Simulation summary

1. Ni_i at the SiO2/Si(001) interface (abrupt interface model), sheet concentration of 1.69×10¹⁴ atoms/cm²: r2SCAN (remark: an idealized interface; this method failed its lab check) dopant segregation energy (interface minus Si bulk) -0.08 eV, dopant-induced potential step at the SiO2/Si interface (positive when SiO2 bands rise relative to Si) -0.03 eV